Calculated properties

Q: What does DFT-r2SCAN give for Rb2FeCoF6 (Fm-3m)?
A: The calculated gap between filled and empty bands at the mesh's k-points, which can be wider than the band gap (0 if under 0.1 eV) is 0.20 eV.

Q: What does DFT-PBE give for DyCrSb3 (Pbcm) (remark: 4f levels left out)?
A: The calculated gap between filled and empty bands at the mesh's k-points, which can be wider than the band gap (0 if under 0.1 eV) is 0.00 eV.